First-principles data

Crystal  Symmetry  Case  Functional  Remark  Result
Cr2CO  P-6m2  (11-20) surface, 8.2 Å film  PBE  doubtful  avg. NN distance rNN 1.967 Å; separation of the film's two opposite outermost atomic planes 6.853 Å; smallest interatomic separation 1.919 Å
InGaAsSb  R3m  (11-20) surface, 6.4 Å film  LDA  doubtful: the gap is so narrow that the bands may be crossed or inverted  theoretical Eg 0.0 eV
ZnTe  -  (10-10) film, about 7 Å thick  AM05  -  ionization potential (IP) 5.2 eV
CoAgCu  P21/m  (010) facet, 6.7 Å film  PBE  -  surface energy per unit area 1.2 J/m^2
cubic rubidium zinc fluoride  -  Al substituting for Zn (AlZn), 1 in 8  PBEsol  doubtful  net spin magnetization integrated over the cell 0.364 μ_B; highest spin magnetic moment among all atomic sites 0.025 μ_B
LaMgSi  I41md  (110) facet, 4.6 Å film  PET-OMat-S (machine-learned potential)  -  surface energy per unit area 0.9 J/m^2
Sc2InN3  P-3m1  Sn substituting for In (SnIn), 1 in 6  PBE  -  lattice parameter a 3.241 Å; c lattice constant 15.82 Å; average bond length at the dopant site (6 nearest neighbors) 2.248 Å; ΔV/V (per-atom volumes) -0.237 %
WMo2S6  -  neutral Mo-on-W antisite in a sheet, 36-atom cell  r2SCAN+D3(BJ)  -  EA 4.4 eV
BaAlSiH  P3m1  (11-20) surface, 10.8 Å film  PBEsol  -  separation of the film's two opposite outermost atomic planes 10.96 Å; smallest interatomic separation 1.671 Å
Pt2AgZn  P4/mmm  Au substituting for Ag, 1 in 8  optB86b-vdW  -  density of states within about 0.4 eV of the Fermi energy 0.378 states/eV per atom
AlGa2P3  Cmc21  (100) facet, 17.5 Å film  PBE0@PBE  -  theoretical Eg 3.0 eV
TiSn2S6  C2/m  two-dimensional crystal, 1 layer  optB88-vdW  -  ionization potential (IP) 6.7 eV
cubic diamond (carbon)  -  (111) facet, 12.4 Å film, hydrogen-capped  PBE  -  ionization potential (IP) 3.5 eV
beta-germanium(IV) nitride  -  (0001) facet, 4.7 Å film  LDA  -  ionization potential (IP) 6.4 eV
indium monotelluride (InTe)  I4/mcm  (101) facet, 8.1 Å film  PBEsol  -  avg. NN distance rNN 2.872 Å; separation of the film's two opposite outermost atomic planes 6.230 Å; smallest interatomic separation 2.658 Å
Pd5InAs  P4/mmm  neutral In antisite on the As site (InAs), 28-atom cell  PBE  -  density of states within about 0.4 eV of the Fermi energy 0.261 states/eV per atom
Si2CGe  P3m1  (11-20) facet, 6.8 Å film  PBEsol  -  ionization potential (IP) 4.6 eV
L12 Pd3Fe  Pm-3m  -  MACE-MPA-0 (machine-learned potential)  -  volume 15 Å³/atom
BaSnS2  P21/c  (010) facet, 5.9 Å film  AM05  doubtful: it includes the strain energy of another functional's geometry  surface energy per unit area 0.2 J/m^2
α-potassium hydrogen fluoride  I4/mcm  S substituting for F (SF), 1 in 16  r2SCAN  doubtful  highest spin magnetic moment among all atomic sites 0.215 μ_B
TaNbP2  Pmm2  (110) facet, 8.2 Å film  PBEsol  -  workfunction 4.1 eV
Ga3Al2As5  R3m  Sb substituting for As (SbAs) (site 1 of 5), 1 in 20  PBEsol  -  substitutional energy 0.7 eV
ZrNiGe2  Pmn21  -  rSCAN  -  density of states within about 0.2 eV of the Fermi energy 0.413 states/eV per atom
Ge2Y2Te5  P-3m1  neutral missing Te atom (VTe) (next to 3 Y), 36-atom cell  rev-vdW-DF2  -  average outward displacement of the defect's nearest neighbors 0.018 Å; max. displacement of host atoms 0.098 Å
tungsten mononitride (WN)  P63mc  (10-10) facet, 5.1 Å film  PBEsol  doubtful  density of states within about 0.4 eV of the Fermi energy 0.807 states/eV per atom
scheelite-type calcium selenate  -  (001) facet, 8.7 Å film  PBEsol  -  ionization potential (IP) 7.6 eV
MgHgI4  P21/m  -  LDA  -  average electron effective mass 0.27 mₑ
CuPt-type InAlP2  -  neutral missing Al atom (VAl), 28-atom cell  PBEsol  -  average outward displacement of the defect's nearest neighbors -0.662 Å; max. displacement of host atoms 2.197 Å
VFeSb  F-43m  -  PBEsol  -  volume 16 Å³/atom
zinc-blende tin carbide  -  B substituting for C (BC), 6.25% B  PBEsol  -  lattice parameter a 5.047 Å; average bond length at the dopant site (4 nearest neighbors) 2.204 Å; ΔV/V (per-atom volumes) 0.850 %
Hf2ZrSnO8  Pm  -  LAK  -  average electron effective mass 0.49 mₑ
BiSbSeTe2  Cm  -  r2SCAN+D3(BJ)  -  lattice parameter a 7.366 Å; unit-cell parameter b 4.250 Å; c lattice constant 20.44 Å